DFT results

crystal, space group, system, theory, result
CuPt-type In0.5Ga0.5P, -, "gap: HSE06, wavelength: 589, thickness: 500", "r2SCAN with independent particles and HSE06's gap, at long wavelengths", long-wave refractive index by independent particles 3.016; long-wave birefringence by independent particles 0.015
FeTiO3, Cc, -, "r2SCAN+U with the gap of HSE06, with independent particles", film's extinction coefficient k at 248 nm 0.77; film's refractive index n at 248 nm 2.73
CoGa3, P42/mnm, -, r²SCAN, width of the hyperbolic range of photon energy 0.00 eV; chroma C* 3; lightness L* 74.9; redness a* 0.00; yellowness b* -3; least plasma energy over polarisations 2.46 eV
InGeSe3 (0001) surface, P-31m, -, r²SCAN, ionization energy 6.2 eV
LiCaAlN2, P21/c, -, r2SCANh, volume 11 Å³ per atom
Y3NiGa10 (112) surface, Pmmm, spin-unpolarized, r²SCAN, surface energy 1.1 J/m²
Pd5Ag2Sn, I4/mmm, -, "r2SCAN, from the optical spectrum", plasma energy of the free electrons 3.34 eV
CaCu5-type SrCu5 (21-30) surface, -, -, r2SCAN+rVV10, work function 3.3 eV
Ce3VO6, R-3, -, r²SCAN, density 6.27 g/cm³; energy above competing phases 56 meV/atom; cohesive energy 6.77 eV/atom
ordered Mg0.5Hg0.5Te, R3m, -, r2SCAN+rVV10, bulk modulus 41 GPa
MgFe2Mo2O8Cl2 (110) surface, C2/m, -, r²SCAN, surface energy 0.3 J/m²
Zr2SiSb3, P21/m, -, r²SCAN, bulk modulus 95 GPa
Na2Ni3O5, C2/m, "double counting: following, bands: r2scan, kelvin: 600, wavelength: 633", r2SCAN+DMFT at 600 K with no U on the anions, "gap of the paramagnet in DMFT's optics 0.0 eV; reflectance at 633 nm by DMFT 19 %; absorption coefficient at 633 nm by DMFT 18.7 per μm; weight of the conductivity under 0.5 eV by DMFT, as a share of the bands' 39 %; solar absorptance of a metal's flat surface by DMFT 74 %; daylight transmittance of a metal's 10 nm film by DMFT 68 %"
Bi24Sb2O41, P222, -, r²SCAN, static dielectric constant 52
Zn4CoO5, P3m1, -, r2SCAN+U, density 5.61 g/cm³; energy above competing phases 2 meV/atom
CsCuAu2S2, C2/m, -, "a model fitted to full electron-phonon transport (PBEsol, on bands fitted to HSE06's, with spin-orbit coupling)", "best power factor with electrons, as a mean over directions, by a model fitted to full matrix elements 7.3 μW/(cm K²)"